Computed values

formula; method; result
MgSe/CdSe₀.₈₇₅S₀.₁₂₅ on MgSe(110); HSE06 + spin-orbit coupling; "CBM of CdSe0.875S0.125 relative to MgSe -1.20 eV; VBM of MgSe relative to CdSe0.875S0.125 -0.917 eV; calculated band gap Eg of MgSe 3.52 eV; calculated band gap Eg of CdSe0.875S0.125 1.40 eV"
P42/mnm CoF2(100) on P63/m Si3N4(10-10); r2SCAN+rVV10 with HSE06 band edges; "VBM of CoF₂ relative to Si₃N₄ 0.330 eV; CBM of CoF₂ relative to Si₃N₄ -0.494 eV"
MoGe₂(001) on a SrNb₄O₆(001) substrate; r2SCAN+rVV10; "work of separation W_sep 1.44 J/m^2; shortest interatomic distance across the interface 3.14 Å; contact potential across the interface 3.37 eV"
Bi₂TeO₆(010) on a BaI₂(100) substrate, lattice match 2; r2SCAN+rVV10; "work of separation W_sep 0.765 J/m^2; shortest interatomic distance across the interface 2.76 Å; interfacial dipole shift -0.634 eV"
Ge/Al0.6875Ga0.3125P0.625Sb0.375 on Ge(110); HSE06 + spin-orbit coupling; "VBM of Ge relative to Al₀.₆₈₇₅Ga₀.₃₁₂₅P₀.₆₂₅Sb₀.₃₇₅ 0.623 eV; calculated band gap Eg of Ge 0.716 eV; calculated band gap Eg of Al₀.₆₈₇₅Ga₀.₃₁₂₅P₀.₆₂₅Sb₀.₃₇₅ 1.33 eV"
Na₂Te(110) on a Mg₃BN₃(101̄0) substrate; r2SCAN+rVV10; "work of separation W_sep 0.890 J/m^2; shortest interatomic distance across the interface 2.42 Å; interfacial dipole shift 0.567 eV"
hexagonal GaN(101̄0) on a RbTbSe₂(101̄1) substrate; r2SCAN+rVV10; "work of separation W_sep 0.641 J/m^2; shortest interatomic distance across the interface 2.39 Å; interfacial dipole shift 1.02 eV"
P-43m Cu3TaS4(100) on P4mm BaTiO3(100); r2SCAN+rVV10 with HSE06 band edges; "VBM of Cu₃TaS₄ relative to BaTiO₃ 1.12 eV; CBM of Cu₃TaS₄ relative to BaTiO₃ 0.686 eV"